{"compound": "amorphous SiO2 with 4.1 OH per nm²", "system": "reaction O-H* + Mo(MeCp)(CO)2(NO) → O-Mo(CO)2(NO)* + MeCpH (Mo(MeCp)(CO)2(NO) = dicarbonyl(methylcyclopentadienyl)(nitrosyl)molybdenum) at a full inhibitor layer of (dimethylamino)trimethylsilane (bound by SiMe3(NMe2) + H* → SiC3H9* + C2H7N; 2.8 per nm²), less one molecule per cell,, 1.45 nm² cell, gas at 10 Pa", "method": "transition-state theory on r2SCAN+rVV10", "remark": "not checked against measurements; includes a rearrangement of the surface; one patch of a glass that a learned potential made; the slab has a lower form; with estimated vibrations", "E_A (Arrhenius) for volatile product desorption at 250 °C [eV]": 0.68, "log10 of the pre-exponential factor for product desorption in s⁻¹ at 250 °C": 17.6, "log10(k_des/s⁻¹) of the gaseous product at 250 °C": 11.0}
{"compound": "a-HfO2 (6.7 OH/nm²)", "system": "reaction C4H11O3Si* + H2O → Si(nBu)(OH)3 + OH* at a full inhibitor layer of butyltrihydroxysilane (bound by Si(nBu)(OH)3 + OH* → SiC4H11O3* + H2O; 4.2 per nm²), lateral cell area 1.19 nm², under 10 Pa of gas", "method": "transition-state theory on HSE06-D3(BJ)//r2SCAN+rVV10", "remark": "r2SCAN+rVV10 missed its lab check on layers' densities and losses; one patch of a glass that a learned potential made; the reference surface relaxed to a lower form", "E_A (Arrhenius) for volatile product desorption at 250 °C [eV]": 1.21, "log10(k_des/s⁻¹) of the gaseous product at 250 °C": 9.5}